First-principles data

## CdSO4 (F-43m), at 1.5 GPa
DFT (LDA) results
computed band gap: 3.77 eV